Li2MgSnSe3S (P1) was studied in r2SCAN, where its lowest q = 0 optical phonon frequency ν_opt (minus sign if imaginary) equals 75.52 1/cm, its relative permittivity ε_r (electronic contribution, averaged over directions) equals 4.700 and its mean long-wavelength refractive index equals 2.168. ordered Cs0.75Rb1.25S (#6) was studied in PBEsol, where its lowest q = 0 optical phonon frequency ν_opt (minus sign if imaginary) equals 27.37 1/cm, its relative permittivity ε_r (electronic contribution, averaged over directions) equals 3.847 and its mean long-wavelength refractive index equals 1.962. ordered Hf0.6Zr0.4S0.2Se1.8 (#156) was studied in r2SCAN+rVV10, where its lowest q = 0 optical phonon frequency ν_opt (minus sign if imaginary) equals 12.97 1/cm. Within PBEsol, Cs2AgCl7 (#139) (uniaxial strain ε = +2.4% along [001]) is found to have a lowest q = 0 optical phonon frequency ν_opt (minus sign if imaginary) of 33.43 1/cm. Al3W2V (P4/mmm) was studied in PBEsol, where its lowest q = 0 optical phonon frequency ν_opt (minus sign if imaginary) equals 107.8 1/cm. Zr2InS (#160) was studied in PET-MAD-S 1.6 (machine-learned potential) (remark: doubtful: it relaxed to a cell whose proportions differ from the given one's by over 8%), where its lowest q = 0 optical phonon frequency ν_opt (minus sign if imaginary) equals 70.91 1/cm. GeSi8C (#160) (pressurized to 4 GPa) was studied in MACE-MPA-0 (machine-learned potential), where its lowest q = 0 optical phonon frequency ν_opt (minus sign if imaginary) equals 63.70 1/cm. Within HSE06, SrLaAg2Si2 (P-3m1) (on the lattice of SrLaAg2Ge2) is found to have a lowest q = 0 optical phonon frequency ν_opt (minus sign if imaginary) of 73.93 1/cm. BaBiO2I (I4mm) was studied in MACE-MPA-0 (machine-learned potential), where its lowest q = 0 optical phonon frequency ν_opt (minus sign if imaginary) equals 24.02 1/cm. Within PBEsol, MgCdZnS3 (#44) is found to have a lowest q = 0 optical phonon frequency ν_opt (minus sign if imaginary) of 58.44 1/cm, a relative permittivity ε_r (electronic contribution, averaged over directions) of 5.421, an average lattice thermal conductivity at 300 K of 9.833 W/(m·K), a mean κ_lat of the monoisotopic crystal at T = 300 K of 10.17 W/(m·K) and a mean long-wavelength refractive index of 2.328. NiCu3In2 (#164) ((10-10) biaxial strain, ε = +2.4%) was studied in PBEsol, where its lowest q = 0 optical phonon frequency ν_opt (minus sign if imaginary) equals 74.50 1/cm. NiAl2 (Fm-3m) was studied in EAM (force field), where its lowest q = 0 optical phonon frequency ν_opt (minus sign if imaginary) equals 226.8 1/cm. Within r2SCAN, ordered Cd0.5Zn0.5S (#31) is found to have a lowest q = 0 optical phonon frequency ν_opt (minus sign if imaginary) of 48.57 1/cm, a relative permittivity ε_r (electronic contribution, averaged over directions) of 5.504 and a mean long-wavelength refractive index of 2.346. Au2HPS4 (P1) was studied in r2SCAN+D3(BJ), where its lowest q = 0 optical phonon frequency ν_opt (minus sign if imaginary) equals 46.20 1/cm, its relative permittivity ε_r (electronic contribution, averaged over directions) equals 5.776 and its mean long-wavelength refractive index equals 2.403. SiAsS (#2) was studied in HSE06+D3, where its lowest q = 0 optical phonon frequency ν_opt (minus sign if imaginary) equals 114.4 1/cm. BaRu2S4O2 (#5) was studied in PBEsol, where its lowest q = 0 optical phonon frequency ν_opt (minus sign if imaginary) equals 65.85 1/cm. Within r2SCAN, ordered Ga0.2Al0.8As (#82) is found to have a lowest q = 0 optical phonon frequency ν_opt (minus sign if imaginary) of 108.6 1/cm, a relative permittivity ε_r (electronic contribution, averaged over directions) of 8.751, a mean long-wavelength refractive index of 2.958 and a Δn (n_e − n_o) of -0.002. Ta2Ti2CN3 (#6) was studied in MACE-MPA-0 (machine-learned potential), where its lowest q = 0 optical phonon frequency ν_opt (minus sign if imaginary) equals 110.4 1/cm. Within PBEsol, SnGe5 (Imm2) (+3% biaxial strain in the (010) plane) is found to have a lowest q = 0 optical phonon frequency ν_opt (minus sign if imaginary) of 61.18 1/cm. Within r2SCAN, GaAl2N3 (Imm2) is found to have a lowest q = 0 optical phonon frequency ν_opt (minus sign if imaginary) of 217.6 1/cm, an average lattice thermal conductivity at 300 K of 116.7 W/(m·K) and a mean κ_lat of the monoisotopic crystal at T = 300 K of 122.6 W/(m·K). ordered Sn0.5Si0.125Ge0.375 (#25) (+4.5% [001]/[100] shear strain) was studied in r2SCAN, where its lowest q = 0 optical phonon frequency ν_opt (minus sign if imaginary) equals 34.94 1/cm. Cd3S2Se (#71) was studied in HSE06, where its lowest q = 0 optical phonon frequency ν_opt (minus sign if imaginary) equals 57.66 1/cm. cubic antiperovskite Ca3SnO (uniaxial strain ε = -1.5% along [111]) was studied in PBEsol (remark: doubtful), where its lowest q = 0 optical phonon frequency ν_opt (minus sign if imaginary) equals 114.5 1/cm. Within r2SCAN, MgCu2GeTe4 (#121) is found to have a lowest q = 0 optical phonon frequency ν_opt (minus sign if imaginary) of 49.75 1/cm.